a-In-Zn-O (cation ratio In:Zn = 1:3), O atom (of a hydroxyl; neighbours Zn at 2.09 Å (which has 4 O), Zn at 2.13 Å (5 O), In at 2.19 Å (6 O); H at 0.976 Å; 0.98 Å from the defect) at interstitial H (charge -1; as a hydroxyl; nearest metals Zn at 2.3 Å, Zn at 2.5 Å, Zn at 2.6 Å, In at 2.7 Å and Zn at 3.0 Å); r2SCAN (remark: such values missed their lab check; a learned potential made the glass; it may ionize in a larger cell; metals trap two of the electrons, and in HSE06 such forms are almost never as stable as charge +1); nuclear quadrupole coupling constant C_Q of ¹⁷O: -5.15 MHz; electric field gradient asymmetry parameter: 0.29
gaseous VO2Br⁻, doublet, anion of: bromodioxovanadium; ωB97X-D3(BJ); zero-point energy correction: 0.177 eV
an O vacancy in amorphous In-Ga-Zn oxide (In:Ga:Zn = 2:3:1), 174-atom sample no. 1; DD-PBE0 (remark: a learned potential made the glass; not checked against measurements); E_CBM − ε(+2/0), each charge state in its own ground-state site: 0.20 eV
the gas-phase reaction TiCl3(acac) → TiCl3 + acac, acac: acetylacetonato; ωB97M(2)//PBE0-D3(BJ) (remark: not checked against measurements); BDE_298: 376.0 kJ/mol
4H-silicon carbide, P_i, 4H phase, 1 × 10^20 cm^-3 of defects with charge +3, ignoring scattering by free carriers, mean over crystal directions; PBEsol (partly with r2SCAN force constants) + T-matrix and Boltzmann transport (remark: the same calculation in r2SCAN missed its lab check on dopants that give free carriers; the defect's scattering is probably a little low; from a small supercell, whose images affect the defect strongly; the force constants are rough); phonon thermal conductivity at 300 K including only the defect's force-constant perturbation and not its mass: 276 W/mK
polar orthorhombic ZrO2 (space group Pca2_1) with compensating V_O on 1.56% of O sites and La on 6.25% of cation sites, the dopants filling adjacent cation planes normal to the b axis in turn, zero stress, Zr30La2O63 supercell, homogeneous switching with the polar and spacer layers exchanging roles; LDA (remark: not checked against measurements); ferroelectric switching energy barrier: 33.8 meV per formula unit; relative energy of the reversed state (initial state = 0, dopants not redistributed): 15.8 meV per formula unit; Psp (half the switching charge along c): 48.1 μC/cm2
nitrogen incorporated in place of oxygen in an amorphous In-Ga-O network (In-to-Ga ratio of 3 to 1), O site with Ga–O = 1.95 Å and In–O = 2.14, 2.26, 2.45 Å before defect formation; DD-PBE0 (remark: a learned potential made the glass; not checked against measurements, and a related check on crystals missed; one site in one model); V_O filling energy per ½N2 (charge 0 vacant, -1 occupied, εF at the CBM, negative if energy is released): 0.33 eV; V_O filling energy per ½N2 (charge +2 vacant, -1 occupied, εF at the CBM, negative if energy is released): 0.13 eV
wurtzite Al0.83Sc0.17N alloyed with Lu at 12.5% of the cation sites, stress-free, Al34Sc8Lu6N48 SQS supercell, one configuration; HSE06 (remark: not checked against measurements); a: 3.269 Å; unit-cell edge c: 5.028 Å
atomic N adsorbed on amorphous Al2O3 with 7.2 OH per nm², coverage 0.90 per nm²; HSE06-D3//r2SCAN+rVV10 (remark: not checked against measurements; one small patch, and a learned potential made the glass; the surface is metastable, as it has a lower form; at best metastable, as a reacted form is lower in r2SCAN+rVV10; a bond of the surface opens); Ead (negative values indicate attraction to the surface): -1.10 eV; adsorption energy using one-half the total energy of free N2 as the zero: 3.80 eV
(Zn, Si)-codoped w-Al0.67Sc0.33N with Zn on 2.08% and Si on 2.08% of cation sites, stress-free, Al30Sc16SiZnN48 SQS supercell, one configuration; r2SCAN; longitudinal acoustic velocity along c (open circuit): 8.78 km s⁻¹
the Σ3 (110) twist grain boundary in bcc V; PBEsol + Landauer transport (remark: the same calculation in r2SCAN missed its lab check; its magnetic state is unsure); spin-up areal resistance: 0.856 fΩ m²; specific resistance for spin-down electrons: 0.856 fΩ m²
reduced-density amorphous InGaZnO4 (ρ = 4.75 g cm⁻³), Zn atom (bonded to 4 O; 3.06 Å from the defect) at an O vacancy holding one H (charge -1; as H on metal; the missing O was bonded to 1 In, 1 Ga and 1 Zn; nearest metals In at 1.7 Å, Zn at 1.8 Å, Ga at 2.3 Å, In at 3.7 Å and In at 4.2 Å); HSE06 on r2SCAN geometries (remark: such values missed their lab check; a learned potential made the glass; metals trap two of the electrons, and in HSE06 such forms are almost never as stable as charge +1); ⁶⁷Zn quadrupolar coupling constant C_Q: 26.4 MHz